We ran r²SCAN+D3(BJ) on hexagonal niobium disulfide (space group #187) and found that its reflectance R at λ = 589 nm is 23.76 %, its RI at 589 nm is 2.873, its k at 589 nm is 0.271, its RI at 193 nm is 2.045 and its k at 193 nm is 2.144.

When In3AlGaP2As3 (space group Pm) (-0.8% uniaxial strain along [001]) is calculated with DFT-r2SCAN, the volume per atom is 25.0 Å^3/atom.